Simulation summary

| Compound | Space group | Functional | Volume [Å3/atom] |
|---|---|---|---|
| tetragonal Mg2SiSe4 | I-4, no. 82 | r2SCAN+rVV10 | 25.2 |
| monoclinic cobalt tin fluoride CoSnF4 | P21/c, no. 14 | r2SCAN+U+rVV10 | 13.9 |
| trigonal cobalt gallium tantalum sulfide CoGaTaS5 | P-3m1, no. 164 | r2SCAN+rVV10 | 18.4 |
| orthorhombic cesium ruthenate (Cs2RuO4) | Pnma, no. 62 | r2SCAN | 22.6 |